DFT results

r²SCAN+rVV10 run on GeS2 in the amorphous state, reaction S-S + NH3 → S-NH2 + H-S of one molecule with one S-S bond, at one 2.02 Å bond picked as typical, with the attacked S bonded to 1 S and 1 Ge, and the leaving S to 1 S and 1 Ge at an angle of 105° to the bond, in the product (remark: a learned potential made the glass) finished: net Bader charge of the sulfur atom under attack = 0.21 e, q_Bader(leaving S) = -0.30 e, q_Bader(N of the molecule) = -1.28 e, Bader charge on the transferred H atom = -0.01 e